First-principles data

We ran PBE0-D4//rev-vdW-DF2 on solid BiNi(thd)2(hfac)3 (disordered molecular crystal modeled as ordered, space group P-1, 2 formula units in the primitive cell) (remark: the same calculation in rev-vdW-DF2 missed its lab check on differences between like compounds) and found that its static sublimation energy (no vibrations) is 157.5 kJ/mol, its sublimation enthalpy at 298 K (estimated as the static energy minus 2RT) is 152.5 kJ/mol and its D4 dispersion part of the static sublimation energy is 184.6 kJ/mol.
When the sublimation 1/2 Ti2(C11H17)2F6(s) → TiC11F3H17(g) (C11H17 has SMILES CCc1c(C)c(C)[c-](C)c1C) (crystal of discrete molecules packed in P21/c, 8 f.u. in the primitive cell) is calculated with rev-vdW-DF2 (remark: this method missed its lab check on differences between like compounds; this functional's sublimation energies depend on the pseudopotentials), the static sublimation energy (no vibrations) is 106.2 kJ/mol and the sublimation enthalpy at 298 K (estimated as the static energy minus 2RT) is 101.2 kJ/mol.
We ran r2SCAN-D4//rev-vdW-DF2 on solid Y(C13H28N3)3 (C13H28N3 has SMILES CC(C)N=C([N-]C(C)C)N(C(C)C)C(C)C) (molecular crystal, space group P21/c, 4 formula units per primitive cell, hypothetical packing copied from the Ce analogue) (remark: the same calculation in rev-vdW-DF2 missed its lab check on differences between like compounds) and found that its static sublimation energy (no vibrations) is 153.1 kJ/mol, its sublimation enthalpy at 298 K (estimated as the static energy minus 2RT) is 148.2 kJ/mol and its D4 dispersion part of the static sublimation energy is 120.0 kJ/mol.
When solid Fe(C8H13O3)3 (C8H13O3 has SMILES CC([O-])=CC(=O)OC(C)(C)C) (molecular crystal, space group P21/c, 4 formula units per primitive cell) is calculated with r2SCAN+rVV10//rev-vdW-DF2 (remark: the same calculation in rev-vdW-DF2 missed its lab check on differences between like compounds), the static sublimation energy (no vibrations) is 168.7 kJ/mol and the sublimation enthalpy at 298 K (estimated as the static energy minus 2RT) is 163.8 kJ/mol.